Calculated properties

[r²SCAN] GdIn4 (P2_1/m, monoclinic): net moment = 1.5 μB per atom
[PBEsol+SOC] LaGdGeN2O2 (P3m1): net moment = 1.0 μB per atom
[GGA-PBEsol] Cd3PrBi2 (P-3m1): net moment = 0.4 μB per atom
[rev-vdW-DF2] Ti2V2SSe7 (P3m1, trigonal), in the unit cell of Ti2Mo2SSe7: net moment = 0.1 μB per atom